Computed values

Crystal & Case & Functional & Remark & Lattice thermal conductivity at 300 K (perpendicular to c) [W/(m K)] & Lattice thermal conductivity at 300 K (along c) [W/(m K)] \\
\hline
4H-CSi & C-site F (FC), 4H, C(h) site, q = +1, F off-site after relaxation, no phonon-carrier scattering, n$_{def}$ = 1e20 cm⁻³ & HSE06 (partly with r2SCAN force constants) + T-matrix and Boltzmann transport & the same calculation in r2SCAN missed its lab check on dopants that give free carriers; the defect's scattering is probably a little low; from a small supercell, whose images affect the defect strongly & 176 & 152 \\